(10-11)-oriented intermetallic RhPt4 surface [R-3m, No. 166], 4.8 Å film
functional: DFT (LDA)
workfunction: 5.85 eV

indium selenide (InSe2), neutral vacant In site (Va(In)) in a sheet, 24-atom cell
functional: r²SCAN+D3(BJ)-ATM
remark: doubtful
workfunction: 5.59 eV

(1 0 0)-oriented intermetallic ScRhPtIn surface [I-4m2, No. 119], 6.4 Å film
functional: HSE12s
workfunction: 3.92 eV

(1 1 0)-oriented intermetallic TaNb2Mo3 surface [P4/mmm, No. 123], 4.5 Å film
functional: DFT (LDA)
workfunction: 4.33 eV

barium copper germanide (BaCuGe3), film, in (100) orientation,, about 9 Å thick (on the ordered crystal's own axes), with Au for the outermost Cu
functional: DFT (LDA)
workfunction: 3.89 eV

(0 1 0)-oriented intermetallic MnAl2 surface [Fddd, No. 70], 7.9 Å film
functional: hybrid DFT (HSE06)
remark: doubtful
workfunction: 4.68 eV

(11-20)-oriented intermetallic Mo2Ru3Ni surface [P3m1, No. 156], 6.8 Å film
functional: r²SCAN+rVV10
workfunction: 4.31 eV

(1 0 0)-oriented intermetallic Zr2Rh2Au surface [P4/mbm, No. 127], 7.3 Å film
functional: HISS
remark: doubtful: the cells may differ in a second way, such as a distortion that only some of them made, so their differences needn't come from the stated change
workfunction: 3.85 eV

(1 0 0)-oriented intermetallic CoPd3 surface [I4/mmm, No. 139], 5.7 Å film
functional: DFT (PBEsol)
workfunction: 4.94 eV

strontium aluminum tin germanide (Sr3Al2SnGe) [Imm2, No. 44], (1 0 0) slab, 10.8 Å film
functional: DFT (r2SCAN)
workfunction: 3.50 eV

(1 0 0)-oriented intermetallic Au3InAl surface [P21/m, No. 11], 10.8 Å film
functional: DFT (LDA)
remark: doubtful: the cells may differ in a second way, such as a distortion that only some of them made, so their differences needn't come from the stated change
workfunction: 4.50 eV

(0 0 1)-oriented HfPo surface [Fm-3m, No. 225], 11.9 Å film
functional: hybrid DFT (HSE06)
workfunction: 3.48 eV